Formula & Space group & System & Theory & Work function [eV] \\
\hline
TlY$_3$N(110) surface & Pm$\bar{3}$m, #221 & - & DFT (r2SCAN) & 2.76 \\
Pd$_3$Mo$_2$(20$\bar{3}$) surface & C2/m, #12 & - & DFT (r2SCAN) & 4.72 \\
YGa2 & P6/mmm & (10-12) surface & DFT (r2SCAN) & 3.54 \\
PdTa$_2$S$_6$(20$\bar{1}$) surface & C2/m, #12 & - & r2SCAN+rVV10 & 5.71 \\
trinickel boride(021) surface & Pnma, #62 & nonmagnetic calculation & DFT (PBEsol) & 5.07 \\
W$_4$Ta$_5$(110) surface & I4/mmm, #139 & - & DFT (r2SCAN) & 4.85 \\
AgPdSc$_2$(103) surface & P4/mmm, #123 & - & DFT (r2SCAN) & 3.50 \\
Rh$_2$ZrSi$_2$(103) surface & I4/mmm, #139 & - & DFT (r2SCAN) & 4.57 \\
MoV(111) surface & Cmmm, #65 & - & DFT (r2SCAN) & 4.67 \\
Bi$_2$Cd(101) surface & Pnnm, #58 & - & r2SCAN+rVV10 & 4.09 \\
Mg2Pt2Ga & Immm & (112) surface & DFT (r2SCAN) & 4.21 \\
ReW$_4$(010) surface & Fmmm, #69 & - & DFT (r2SCAN) & 4.95 \\
B2 RhZr(110) surface & - & - & DFT (r2SCAN) & 3.82 \\
GaCo$_5$Ti$_2$B$_2$(110) surface & P4/mbm, #127 & - & DFT (r2SCAN) & 4.14 \\
Ti6MoRh5 & Cmmm & (010) surface & DFT (r2SCAN) & 4.45 \\
Cr3Ni7 & C2/m & (310) surface & DFT (r2SCAN) & 4.39 \\
Sc$_2$LaSi$_4$(100) surface & Immm, #71 & - & DFT (r2SCAN) & 3.73 \\
Pu$_2$Si$_3$(010) surface & Cmcm, #63 & - & DFT (r2SCAN) & 2.44 \\
Al$_{12}$CdMg$_{16}$(110) surface & I$\bar{4}$3m, #217 & - & DFT (r2SCAN) & 3.77 \\
Nb$_2$TiN(110) surface & P4/nmm, #129 & - & DFT (r2SCAN) & 3.97 \\
CsCl-type AlOs(221) surface & - & - & DFT (r2SCAN) & 4.93 \\
InRu$_4$Zr$_3$(100) surface & Im$\bar{3}$m, #229 & - & DFT (r2SCAN) & 3.80 \\
ZnBa(321) surface & Pm$\bar{3}$m, #221 & - & DFT (r2SCAN) & 2.23 \\
Pt$_3$TiSc$_2$(111) surface & P4/mmm, #123 & - & DFT (r2SCAN) & 3.67 \\